Simulation summary

HSE06 on r²SCAN geometries run on a-Ga-Zn-O (cation ratio Ga:Zn = 1:1), Zn atom (neighbours O at 1.94, 2.01 and 2.35 Å; nearest metal Zn at 2.74 Å; 2.86 Å from the defect) with the most spin in its sphere at an O vacancy holding one H (charge 0; as H on metal; the missing O was bonded to 1 Ga and 3 Zn; nearest metals Ga at 1.9 Å, Zn at 2.4 Å, Zn at 2.6 Å, Ga at 2.8 Å and Zn at 2.9 Å) (remark: not checked against measurements; a learned potential made the glass; the isotropic part lacks core polarization; this form is never the stable one in HSE06) finished: a_iso(⁶⁷Zn) = 347 MHz, ⁶⁷Zn hyperfine coupling Axx (smallest-magnitude principal value) = 336 MHz, intermediate-magnitude ⁶⁷Zn A-tensor principal component = 339 MHz, ⁶⁷Zn hyperfine principal value (largest in magnitude) = 365 MHz
LAK on r²SCAN geometries run on a-InGaZnO₄ (cooling rate 3 K/ps), Zn atom (neighbours O at 1.90, 1.94, 1.99 and 2.33 Å; H at 1.81 Å; nearest metal Zn at 2.78 Å; 1.81 Å from the defect) at interstitial H (charge 0; as H on metal; nearest metals Zn at 1.8 Å, Zn at 2.1 Å, In at 2.6 Å, Zn at 2.8 Å and In at 3.1 Å) (remark: a learned potential made the glass; the structure isn't a minimum in HSE06; the isotropic part lacks core polarization; this form is never the stable one in HSE06) finished: a_iso(⁶⁷Zn) = -38.9 MHz, ⁶⁷Zn hyperfine coupling Axx (smallest-magnitude principal value) = -18.1 MHz, intermediate-magnitude ⁶⁷Zn A-tensor principal component = -48.0 MHz, ⁶⁷Zn hyperfine principal value (largest in magnitude) = -50.5 MHz
HSE06 on r²SCAN geometries run on a-Ga-Zn-O (cation ratio Ga:Zn = 1:5), Zn atom (neighbours O at 1.95, 1.98 and 2.04 Å; H at 1.69 Å; nearest metal Zn at 2.74 Å; 1.69 Å from the defect) at interstitial H (charge 0; as H on metal; nearest metals Zn at 1.7 Å, Zn at 1.7 Å, Ga at 2.9 Å, Zn at 3.0 Å and Zn at 3.1 Å) (remark: a learned potential made the glass; the structure isn't a minimum in HSE06; the isotropic part lacks core polarization; this form is never the stable one in HSE06) finished: a_iso(⁶⁷Zn) = 7.2 MHz, ⁶⁷Zn hyperfine coupling Axx (smallest-magnitude principal value) = -0.1 MHz, intermediate-magnitude ⁶⁷Zn A-tensor principal component = -1.9 MHz, ⁶⁷Zn hyperfine principal value (largest in magnitude) = 23.7 MHz
HSE06 on r²SCAN geometries run on amorphous InGaZnO_x (In/Ga/Zn molar ratio 1/1/2), Zn atom (neighbours O at 1.91, 1.93, 2.02 and 2.32 Å; nearest metal Zn at 3.11 Å; 4.58 Å from the defect) at an O vacancy (charge +1; the missing O was bonded to 2 Ga and 1 Zn; nearest metals Ga at 1.6 Å, Ga at 2.0 Å, Zn at 2.3 Å, Zn at 3.5 Å and Ga at 3.6 Å) (remark: not checked against measurements; a learned potential made the glass; the isotropic part lacks core polarization; this form is never the stable one in HSE06) finished: a_iso(⁶⁷Zn) = 7.9 MHz, ⁶⁷Zn hyperfine coupling Axx (smallest-magnitude principal value) = 7.2 MHz, intermediate-magnitude ⁶⁷Zn A-tensor principal component = 7.5 MHz, ⁶⁷Zn hyperfine principal value (largest in magnitude) = 9.1 MHz
DFT (r2SCAN) run on amorphous InGaZnO_x (In/Ga/Zn molar ratio 1/3/6), Zn atom (neighbours O at 1.89, 2.07 and 2.10 Å; nearest metal Ga at 2.79 Å; 1.72 Å from the defect) at an O vacancy (charge +1; the missing O was bonded to 1 Ga and 2 Zn; nearest metals Zn at 1.7 Å, Ga at 1.7 Å, Zn at 2.3 Å, Zn at 2.6 Å and Ga at 3.3 Å) (remark: not checked against measurements; a learned potential made the glass; the isotropic part lacks core polarization; this form is never the stable one in HSE06) finished: a_iso(⁶⁷Zn) = 199 MHz, ⁶⁷Zn hyperfine coupling Axx (smallest-magnitude principal value) = 189 MHz, intermediate-magnitude ⁶⁷Zn A-tensor principal component = 193 MHz, ⁶⁷Zn hyperfine principal value (largest in magnitude) = 216 MHz